cubic Li2S, T/K = 300 by DFT (r2SCAN) -> third-order force as a percentage of the second-order force for classical thermal displacements 23, percent 4-phonon contribution to τ⁻¹ of heat-carrying phonons 9, percentage contribution of tunneling to thermal conductivity 2
SnSO4 [Pnma] by r²SCAN+rVV10 (remark: without LO-TO splitting) -> highest optical phonon frequency at Γ 1241 cm⁻¹
AuAlTe2 [Pccm], electrons by HSE06 + spin-orbit coupling -> maximum power factor per unit relaxation time (PF/τ) for Seebeck magnitudes ≥ 100 μV/K at 900 K 13 ×10¹⁰ W/(m K² s)
strontium bromapatite (Sr5(PO4)3Br) by DFT (r2SCAN) -> εs 9.8